Calculated properties

β-Al1.5In0.25Ga0.25O3/β-Al0.75Ga1.25O3 heterostructure, coherently strained to (−201)-oriented β-Al0.75Ga1.25O3; a dielectric-dependent hybrid with spin–orbit coupling (remark: this method failed a lab check: barrier for holes); E_v(β-Al1.5In0.25Ga0.25O3) - E_v(β-Al0.75Ga1.25O3): -0.009 eV
rock-salt HoAs(100) on a rhombohedral Al4C3(0001) substrate; r2SCAN+rVV10; d_min (film–substrate): 2.62 Å; dipole potential step across the interface: 0.32 eV
P42/nmc ZrO2(001) on Fm-3m Ni(100); r2SCAN+rVV10 (remark: an idealized interface; this method failed its lab check); reciprocal of the frozen-ion interface capacitance per unit area: -0.4 m²/F; additional equivalent oxide thickness (EOT) with clamped ions: -0.2 Å
orthorhombic SrHfO3(001) on a cubic FeCo(110) substrate; r2SCAN+rVV10 (remark: this method missed its lab check); film material's bulk k-value (static, out-of-plane): 25.9; ion-clamped dielectric constant of the film's bulk crystal perpendicular to the film plane: 4.13
monoclinic Ta2O5(100) on a rhombohedral MgPdF6(01-12) substrate; r2SCAN+rVV10; work of separation: 0.56 J m-2; d_min (film–substrate): 2.22 Å; dipole potential step across the interface: 0.04 eV
4H-SiC(0001)/Ru2P interface; r²SCAN; interfacial energy: 1.22 J m-2
cubic TiC(100) on a trigonal Ta2C(0001) substrate; r2SCAN+rVV10; work of separation: 4.47 J m-2; d_min (film–substrate): 2.21 Å; work function difference (TiC minus Ta2C): -0.42 eV
Heusler Co2FeSi(110) on a tetragonal InGaP2(100) [zincblende (110)] substrate; r2SCAN+rVV10 (remark: this method failed a lab check: work of separation); work of separation: 2.27 J m-2
cubic ZnAl2O4(100)/tetragonal Ba2ZnN2(001); r2SCAN+rVV10 with HSE06 band edges; E_v(ZnAl2O4) - E_v(Ba2ZnN2): -4.91 eV; E_c(ZnAl2O4) - E_c(Ba2ZnN2): -0.05 eV
tetragonal YSi2(103) on a rhombohedral YOF(0001) substrate; r2SCAN+rVV10 (remark: this method failed a lab check: work of separation); work of separation: 0.56 J m-2
GeS on MoO3; HSE06 with r2SCAN's spin-orbit shift (remark: unreliable, as it has next to no gap); calculated E_g(MoO3): 3.037 eV; calculated E_g(GeS): 2.380 eV
niobium monoxide-structured NbO(110)–V(110) interface; r2SCAN+rVV10; work of separation: 4.13 J m-2; work of adhesion W_ad (at most 2γ_metal): 4.13 J m-2; angle of contact: 66 degrees; equilibrium interface separation d_eq: 1.51 Å
Ibam Ba2ZnBi2(011) on Fm-3m K2S(110); r2SCAN+rVV10 with HSE06 band edges; E_v(Ba2ZnBi2) - E_v(K2S): 2.85 eV; E_c(Ba2ZnBi2) - E_c(K2S): -0.47 eV
GaSe(0001) [P63/mmc]/SiO2(101) [P41212]; r2SCAN+rVV10 with HSE06 band edges; E_v(GaSe) - E_v(SiO2): 3.48 eV; E_c(GaSe) - E_c(SiO2): -2.29 eV
ZrIr2 on AlN(000-1); r²SCAN; interfacial energy: 1.96 J m-2
Al0.625Ga0.375N/Al0.9375Ga0.0625N heterostructure, coherently strained to (0001)-oriented GaN; HSE06 with spin–orbit coupling (remark: this method failed a lab check: barrier for holes); E_v(Al0.625Ga0.375N) - E_v(Al0.9375Ga0.0625N): 0.127 eV
cubic HfW2(100) on a C49 ZrSi2(010) substrate; r2SCAN+rVV10; work of separation: 5.45 J m-2; d_min (film–substrate): 2.56 Å; work function difference (HfW2 minus ZrSi2): -1.24 eV
crystalline NbRe/a-HfO2, with 4.5 O/nm² at the interface; r2SCAN with HSE06 band edges (remark: a learned potential made the glass; doubtful); φ_Bp: 3.734 eV
tetragonal FePt(101) contact to tetragonal MgF2(101); r2SCAN+rVV10 with HSE06 band edges (remark: this method failed a lab check: a barrier's change between two metals on one substrate); φ_Bn: 3.38 eV; φ_Bp: 6.26 eV
P3121 IrGe4(10-10) on Pnma SrH2(001); r2SCAN+rVV10 (remark: this method failed a lab check: work of separation); work of separation: 1.54 J m-2
Cu3Au(111) on Zr-ended CaZrO3(010) (orthorhombic perovskite structure); r2SCAN+rVV10 with HSE06 band edges; φ_Bn: 2.48 eV
a-Si0.7Hf0.3O2/SiGe heterojunction; dielectric-dependent PBE0 (remark: a learned potential made the glass; this method failed its lab check); calculated band-gap energy of the gate insulator: 8.446 eV
crystalline W3TaC4/a-HfO2, with 7 O/nm² at the interface; r2SCAN with HSE06 band edges (remark: a learned potential made the glass; doubtful); φ_Bp: 3.552 eV
a-Ta0.9Ga0.1O2.4/1L WSe2 heterojunction; r²SCAN (remark: a learned potential made the glass; this method failed its lab check); density ρ of the insulating film: 6.617 g/cc; gate dielectric optical permittivity ε_opt: 3.832